Within DFT-HSE06, F at the As position (FAs) in zinc-blende AlAs (No. 216) (charge state 0, optimized geometry with off-center F, similar to an interstitial-vacancy complex) is found to have a length of each of the 2 shortest F–Al contacts, counting neighbors of F and of its unrelaxed position of 1.88 Å, a k$_{stretch}$(F–Al) for the 2 nearest Al neighbouring F or its starting site of 3.1 eV/Å², a F–Al distance (3rd to 4th nearest Al among the neighbors of F and of its initial site) of 3.19 Å and a k$_{stretch}$(F–Al) for the 3rd–4th closest Al to F among those adjacent to it or to its initial site of 0.2 eV/Å².